Simulation summary

B6 Be8 Os3 (#8) by r2SCAN meta-GGA -> ΔE<sub>f</sub> -0.1 eV/atom
Cr2 Nb4 O13 (#12) by r2SCAN+U -> max. atomic moment 2.39 μ_B, μ_0M_s 0.00 T, ferromagnetic stabilization energy relative to the lowest competing magnetic order -1 meV per magnetic atom
Cr1 O8 S2 Tl1 (#12) by r2SCAN+U -> ΔE<sub>f</sub> -1.7 eV/atom
BaHfF6 (Cmme) by r2SCAN meta-GGA -> mass per unit volume 6.01 g/cm3, energy of cohesion 5.89 eV/atom
Fe3 Rh2 Ru1 (#164) by r2SCAN meta-GGA -> mass per unit volume 9.76 g/cm3, E<sub>hull</sub> (compound itself excluded from the hull) 24 meV per atom, energy of cohesion 5.35 eV/atom, DOS at the Fermi level 0.23 per eV per atom
F8 Mn1 Sb1 (#5), double counting: following, kelvin: 600 by PBEsol+DMFT at 600 K -> magnetic-ion contribution to the states at the poorer edge of the DMFT gap (0 if there is no gap or a wide band sets it) 56 %
Rb2Hg3S4 (Ibam) by r2SCAN+rVV10 -> mass per unit volume 6.10 g/cm3, E<sub>hull</sub> (compound itself excluded from the hull) -52 meV per atom, energy of cohesion 2.51 eV/atom
KClO<sub>3</sub> phase I by r2SCAN meta-GGA -> high-frequency dielectric constant ε<sub>∞</sub> (r2SCAN) 2.14
Al1 Ba2 Cd3 (#8) by r2SCAN+rVV10 -> net magnetic moment μ 0.0 Bohr magnetons per atom
W2Mn3B5 (Amm2) by r2SCAN meta-GGA -> ferromagnetic stabilization energy relative to the lowest competing magnetic order 37 meV per magnetic atom
Co3 F5 O1 (#1) by PBE+U -> mass per unit volume 4.51 g/cm3
As1 Ca1 Rb1 (#129) by DFT (PBE) -> ΔE<sub>f</sub> -0.9 eV/atom
TlAl2AsO6 (C2/m) by r2SCAN+rVV10 -> ΔE<sub>f</sub> -2.3 eV/atom
LaOS (Cmce) by DFT (PBE) -> net magnetic moment μ 0.0 Bohr magnetons per atom
Cu1 K1 O2 Tl2 (#58) by HSE06 hybrid DFT -> calculated smallest valence-to-conduction band separation at the same k-point 1.18 eV
Cl4 Re1 (#10) by r2SCAN+rVV10 -> net magnetic moment μ 0.0 Bohr magnetons per atom